At the ωB97M(2)//PBE0-D3(BJ) level, the gas-phase reaction Ir(iPr-amd)3 + H2O → Ir(OH)(iPr-amd)2 + HiPr-amd (iPr-amd: N,N'-diisopropylacetamidinato) (remark: not checked against measurements) shows a reaction enthalpy ΔHr at T = 298 K of 129.4 kJ mol⁻¹.
According to r2SCAN+rVV10//PBE0-D3(BJ), the gas-phase reaction Ir(CH2CHCHCH2)Cp → Ir(CH2CHCHCH2) + Cp (remark: not checked against measurements) has a reaction enthalpy ΔrH at T = 298 K of 501.3 kJ mol⁻¹.
At the CCSD(T)//PBE0-D3(BJ) level, the gas-phase reaction Al(N(CH3)2)F2 → Al(CH3NCH2)F + HF (remark: not checked against measurements) shows a reaction enthalpy ΔrH at T = 298 K of 363.0 kJ mol⁻¹.
At the PBE0-D3(BJ) level, the gas-phase reaction TiBr3 → TiBr2 + Br (remark: not checked against measurements) shows a reaction enthalpy ΔrH at T = 298 K of 362.9 kJ mol⁻¹ and a molar reaction entropy at 298 K, 1 bar of 132 J/(mol K).
At the ωB97M(2)//PBE0-D3(BJ) level, the gas-phase reaction B(NHtBu)3 → B(NH2)(NHtBu)2 + Me2C=CH2 (remark: not checked against measurements) shows a reaction enthalpy ΔHr at T = 298 K of 59.5 kJ mol⁻¹.
At the ωB97M-V//PBE0-D3(BJ) level, the gas-phase reaction CH2CHCHO → CH2CHCO + H shows a reaction enthalpy ΔrH at T = 298 K of 368.1 kJ mol⁻¹.
According to ωB97M(2)//PBE0-D3(BJ), the gas-phase reaction SiI3OH → SiI2OH + I (remark: not checked against measurements) has a reaction enthalpy ΔrH at T = 298 K of 292.8 kJ mol⁻¹.
According to ωB97M-V//PBE0-D3(BJ), the gas-phase reaction W(NtBu)2(NMe2)2 + HF → W(NtBu)2F(NMe2) + HNMe2 (remark: not checked against measurements) has a reaction enthalpy ΔHr at T = 298 K of -54.8 kJ mol⁻¹, a ΔG (298 K, 1 bar) of -62 kJ mol⁻¹, a ΔG (500 K, 1 bar) of -69 kJ mol⁻¹ and a ΔG (700 K, 1 bar) of -75 kJ mol⁻¹.
According to PW6B95-D3(BJ)//ωB97X-D3(BJ), the gas-phase abstraction Ru(PhEt)(chd) + OH → Ru(cyclo[CH2CHCHCHCHCH])(PhEt) + H2O (PhEt: ethylbenzene, chd: 1,3-cyclohexadiene) (remark: the same calculation in ωB97M-V missed its lab check on transition metals' reaction enthalpies) has an enthalpy change of the reaction at 298 K of -138.8 kJ mol⁻¹.
At the ωB97M-V//ωB97X-D3(BJ) level, vapor-phase NH3 addition to RuO4 producing RuO2(NH2O)(OH) (remark: not checked against measurements) shows an enthalpy change of the reaction at 298 K of -80.6 kJ mol⁻¹, a Gibbs free energy of the products relative to the reactants at 100 °C and 1 bar of -35.6 kJ mol⁻¹, a Gibbs free energy of the products relative to the reactants at 200 °C and 1 bar of -23.6 kJ mol⁻¹, a Gibbs free energy of the products relative to the reactants at 300 °C and 1 bar of -11.8 kJ mol⁻¹ and a Gibbs free energy of the products relative to the reactants at 400 °C and 1 bar of -0.2 kJ mol⁻¹.
According to PW6B95-D3(BJ)//ωB97X-D3(BJ), the gas-phase ligand exchange RhCp(CO)2 + Al(CH3)3 → Rh(CH3)(CO)2 + Al(CH3)2Cp (remark: not checked against measurements) has an enthalpy change of the reaction at 298 K of 144.2 kJ mol⁻¹.
At the r2SCAN-D4//PBE0-D3(BJ) level, the gas-phase reaction cyclo[CH(CH3)CH2CH2CH2CH2CH2] → cyclo[CH2CH2CH2CH2CH2CH] + CH3 shows a reaction enthalpy ΔrH at T = 298 K of 333.4 kJ mol⁻¹.
At the ωB97M-V//PBE0-D3(BJ) level, the gas-phase reaction SiF3(OtBu) → SiF3(OH) + Me2C=CH2 (remark: not checked against measurements) shows a reaction enthalpy ΔHr at T = 298 K of 67.3 kJ mol⁻¹, a ΔG (298 K, 1 bar) of 13 kJ mol⁻¹, a ΔG (500 K, 1 bar) of -25 kJ mol⁻¹ and a ΔG (700 K, 1 bar) of -64 kJ mol⁻¹.
At the ωB97M(2)//PBE0-D3(BJ) level, the gas-phase reaction AlHI2 → AlI + HI (remark: the same calculation in ωB97M-V missed its lab check) shows a reaction enthalpy ΔrH at T = 298 K of 195.9 kJ mol⁻¹.
According to ωB97M(2)//PBE0-D3(BJ), the gas-phase reaction SiCl3CH2CHCH2 → CH2CHCH2 + SiCl3 (remark: not checked against measurements) has a reaction enthalpy ΔrH at T = 298 K of 331.9 kJ mol⁻¹.
According to PBE0-D3(BJ), the gas-phase reaction Al(CH2CHCH2)Cl2 → AlHCl2 + CH2CCH2 (remark: not checked against measurements) has a reaction enthalpy ΔrH at T = 298 K of 179.9 kJ mol⁻¹ and a molar reaction entropy at 298 K, 1 bar of 149 J/(mol K).